Simulation summary

A neutral vacancy on the Sc sublattice (site 3 of 3) in tetragonal ordered Sc0.75In0.125Al0.125N (space group No. 111) (supercell size: 32 atoms) was studied in hybrid DFT (HSE06), where its theoretical largest gap near EF equals 2.311 eV and its theoretical occupied-unoccupied gap equals 0.000 eV. Na3MoO3F3 (space group R3) was studied in DFT-LDA, where its theoretical largest gap near EF equals 4.012 eV and its theoretical occupied-unoccupied gap equals 4.012 eV.